compound & system & theory & remark & barrier height to the tetragonal (t) phase [meV per formula unit] \\
\hline
polar orthorhombic (Pca21) ZrO2 with Al on 3.12% of the cation sites, Ga on 3.12% of the cation sites and compensating vacancies on 1.56% of the O sites & stress-free, one quasi-random Zr30AlGaO63 cell, uniform polarization reversal through the tetragonal structure & HSE06 on r2SCAN+rVV10 geometries & not checked against measurements; the reversed state isn't stable & 10.1 \\
HfO$_{2}$ (polar orthorhombic Pca2₁) doped with Ga on 18.8% of the cation sublattice and charge-balanced by vacancies on 4.69% of O sites & stress-free, single Hf$_{26}$Ga$_{6}$O$_{61}$ special quasirandom structure, collective polarization reversal through the nonpolar tetragonal intermediate & r2SCAN+rVV10 & not checked against measurements; the tetragonal structure is distorted; the reversed state isn't stable & 16.2 \\